Within r2SCAN, FeSnSb in Fmmm, no. 69 is found to have a formation energy from the elements of 0.2 eV per atom.

Within r2SCAN, Ru3OsSi2 in P4/mmm, no. 123 is found to have a formation energy from the elements of -0.4 eV per atom.

Pd3Tl in I4/mmm, no. 139 was studied in r2SCAN, where its formation energy from the elements equals -0.2 eV per atom.

Within PBE, rock-salt ThGe is found to have a formation energy from the elements of -0.8 eV per atom.

Within r2SCAN, NaPTeO5 in P-1, no. 2 is found to have a formation energy from the elements of -1.9 eV per atom.

Within r2SCAN+rVV10, CsLaRh4As4 in P4/mmm, no. 123 is found to have a formation energy from the elements of -0.8 eV per atom.

Ac2TeO6 in P321 was studied in r2SCAN, where its formation energy from the elements equals -2.7 eV per atom.

Within r2SCAN, antiperovskite Li3OBr in Pm-3m is found to have a formation energy from the elements of -1.8 eV per atom.

Within r2SCAN, YTi6Rh3 in Cmcm, no. 63 is found to have a formation energy from the elements of -0.6 eV per atom.

LaNi2ThN4 in I-42m, no. 121 was studied in PBEsol, where its formation energy from the elements equals -0.8 eV per atom.

Lu3InSe6 in Fdd2 was studied in r2SCAN+rVV10, where its formation energy from the elements equals -1.7 eV per atom.

valentinite (Sb2O3) was studied in r2SCAN, where its formation energy from the elements equals -1.4 eV per atom. In experiments on it, the formation enthalpy is -1403.2 kJ/mol for Sb4O6, or -1.4543 eV/atom (orthorhombic, 298 K).

Within r2SCAN, MgSeO3 in Pnma, no. 62 is found to have a formation energy from the elements of -1.8 eV per atom. In experiments on MgSeO3 (phase not stated), the formation enthalpy is -899.75 kJ/mol, or -1.8651 eV/atom (298 K).

Ba3AuN in Pm-3m was studied in r2SCAN+rVV10, where its formation energy from the elements equals -0.5 eV per atom.

Within r2SCAN, SmNiSb2 in P4/nmm is found to have a formation energy from the elements of -0.8 eV per atom.

PbSnF8 in Pmma, no. 51 was studied in r2SCAN+rVV10, where its formation energy from the elements equals -2.4 eV per atom.

Ca2IrTaO6 in R-3 was studied in r2SCAN, where its formation energy from the elements equals -2.7 eV per atom.

Na2CdO2 in I4/mmm was studied in r2SCAN+rVV10, where its formation energy from the elements equals -1.3 eV per atom.

Within r2SCAN, TaW3B4 in Amm2, no. 38 is found to have a formation energy from the elements of -0.5 eV per atom.

PbAlF5 in C2/c, no. 15 was studied in r2SCAN, where its formation energy from the elements equals -3.3 eV per atom.

Within HSE06, Th2N2S in P-3m1, no. 164 is found to have a formation energy from the elements of -2.2 eV per atom.

TiRu2Ge2 in P4/mmm, no. 123 was studied in r2SCAN, where its formation energy from the elements equals -0.5 eV per atom.

Within r2SCAN, Ac2PtAs in R-3m is found to have a formation energy from the elements of -1.4 eV per atom.

KBeAs in P4/nmm, no. 129 was studied in r2SCAN+rVV10, where its formation energy from the elements equals -0.5 eV per atom.